Calculated properties

compound; space group; functional; lowest zone-center optical phonon frequency (negative if imaginary) [cm⁻¹]
Co1 Fe1 Ni1; P3m1, #156; PET-OMat-S (machine-learned potential); 134.9
Fe1 Ru1 Sc1 Ta1; P4mm, #99; SevenNet-l3i5 (machine-learned potential); 104.3